DFT results

Calculations on monoclinic Cd₂TeSe (space group Cm) with DFT-r2SCAN yield an electron effective mass m* of 0.09 m₀.
Calculations on KF (space group Fm-3m) (-2% uniaxial strain along [001]) with r2SCAN+D3(BJ)-ATM yield an electron effective mass m* of 0.54 m₀.
Calculations on trigonal W₂MoO₆ (space group P3m1) with DFT-r2SCAN yield an electron effective mass m* of 0.63 m₀.
With DFT-PBE, we obtain for a 2D sheet of tin(II) selenide (-2% in-plane biaxial strain) an electron effective mass m* of 0.11 m₀.
Calculations on Se (space group P3121) (+1.5% biaxial strain in the (0001) plane, other dimensions held) with SCAN yield an electron effective mass m* of 0.14 m₀.
Calculations on a 2D sheet of CdMnCl₄ with DFT-r2SCAN yield an electron effective mass m* of 0.83 m₀.
With DFT-r2SCAN, we obtain for rhombohedral GeZrO₄ (space group R3̄m) an electron effective mass m* of 0.49 m₀.
When TiO2 (anatase, I41/amd) is measured, the electron mass is 1 m_e (approximate). With DFT-PBE, we obtain for rutile (titania) (remark: doubtful) an electron effective mass m* of 0.81 m₀.
Calculations on hexagonal NaSnP (space group P6₃mc) ((101̄0)-plane biaxial strain: +2%) with AM05 yield an electron effective mass m* of 0.27 m₀.
Calculations on rhombohedral Bi₂FeAlO₆ (space group R3) with vdW-DF-C09 (remark: doubtful) yield an electron effective mass m* of 4.91 m₀.
Calculations on tetragonal Ba₂ZrSnO₆ (space group P4/mmm) with DFT-r2SCAN yield an electron effective mass m* of 0.33 m₀.
With DFT-PBE, we obtain for wurtzite magnesium telluride (space group P6₃mc) an electron effective mass m* of 0.17 m₀.
With DFT-r2SCAN, we obtain for orthorhombic sodium magnesium trifluoride (space group Pnma) an electron effective mass m* of 0.55 m₀.
Calculations on a sheet of Sb2Se2Te (+0.75% uniaxial strain in its plane, at right angles to a shortest lattice vector) with DFT-r2SCAN yield an electron effective mass m* of 0.12 m₀.
Calculations on monoclinic In₂ScAlN₄ (space group Cm) (under uniaxial strain of +2% in the [100] direction) with DFT-PBE yield an electron effective mass m* of 0.18 m₀.
With DFT-PBEsol, we obtain for Mg2AsCl (space group P3m1) an electron effective mass m* of 0.19 m₀.